Compound & Space group & Functional & Remark & Magnetic moment [μB per atom] \\
\hline
Hf2ZrCN2 & Immm & r2SCAN & - & 0.0 \\
MgCd$_{2}$O$_{3}$ & Immm & r2SCAN & - & 0.0 \\
NaAlSiSe$_{4}$ & I$\bar{4}$ & r2SCAN & - & 0.0 \\
AlTaO$_{4}$ & I4$_{1}$md & HSE06 & - & 0.0 \\
Na$_{6}$SiO$_{4}$(O$_{2}$)$_{2}$ & P2$_{1}$/m & r2SCAN & the magnetic order is undecided & 0.1 \\
LaCeNiCu$_{2}$ & Cmcm & PBEsol & the magnetic order is undecided & 0.0 \\
Ni$_{3}$Ge$_{5}$Si & P3m1 & r2SCAN & - & 0.0 \\
CsScTa$_{2}$S$_{6}$ & P6$_{3}$/mcm & r2SCAN & - & 0.0 \\
Gd$_{6}$CrO$_{12}$ & R$\bar{3}$ & r2SCAN & the magnetic order is undecided & 0.0 \\
Ag$_{5}$Cd$_{3}$Al$_{4}$ & P$\bar{6}$m2 & PBEsol & - & 0.0 \\
Rh$_{3}$Nb$_{4}$O$_{14}$ & P4$_{2}$/mnm & r2SCAN & - & 0.0 \\
YNb2Al4 & I4/mmm & r2SCAN & - & 0.0 \\
LaCoN$_{2}$ & P4/nmm & r2SCAN & - & 0.0 \\
WPt7 & Fm-3m & r2SCAN & - & 0.0 \\
BeZnGaAlSbAsTe$_{2}$ & R3m & r²SCAN+rVV10 & - & 0.0 \\
Na3Sc8Zr3S16 & P63/mmc & r2SCAN & - & 0.0 \\